First-principles data

Task: estimate the PBEsol result for Sn3Pb5S2Se2Te4 (P1, #1).
Answer: average distance between Sn and its 6 nearest neighbours 3.069 angstrom

Q: What does PBEsol give for Al4SnSiO10 (Amm2, #38)?
A: The average distance between Sn and its 6 nearest neighbours is 2.057 angstrom.

Task: estimate the LDA result for HfSn3O8 (C2/m, #12).
Answer: average distance between Sn and its 6 nearest neighbours 2.059 angstrom

Q: What does PBE give for Zr2SnPtS8 (C2/m, #12)?
A: The average distance between Sn and its 6 nearest neighbours is 2.607 angstrom and the average distance between Pt and its 6 nearest neighbours is 2.436 angstrom.

Q: What does PBE give for HfSnO4 (P2/c)?
A: The average distance between Sn and its 6 nearest neighbours is 2.096 angstrom.

Task: estimate the PBE result for Zn2SnSiO6 (Cm, #8).
Answer: average distance between Sn and its 6 nearest neighbours 2.077 angstrom and average distance between Si and its 6 nearest neighbours 1.874 angstrom

Task: estimate the PBEsol result for SnGeSi2O8 (P-1, #2).
Answer: average distance between Sn and its 6 nearest neighbours 2.027 angstrom

Task: estimate the PBEsol result for Sb4SnGe7 (P2).
Answer: average distance between Sn and its 6 nearest neighbours 2.916 angstrom and average distance between Ge and its 6 nearest neighbours 2.831 angstrom

Task: estimate the PBE result for Hf3SnS5Se2Te (Cm, #8).
Answer: average distance between Sn and its 6 nearest neighbours 2.693 angstrom and average distance between Hf and its 6 nearest neighbours 2.649 angstrom

Q: What does PBE give for TiSn2SiO8 (C2/m, #12)?
A: The average distance between Sn and its 6 nearest neighbours is 2.074 angstrom.

Task: estimate the PBEsol result for Hf2TiSnO8 (Immm, #71).
Answer: average distance between Sn and its 6 nearest neighbours 2.075 angstrom

Task: estimate the PBEsol result for Sb4Sn3Ge5 (P2, #3).
Answer: average distance between Sn and its 6 nearest neighbours 2.919 angstrom and average distance between Ge and its 6 nearest neighbours 2.922 angstrom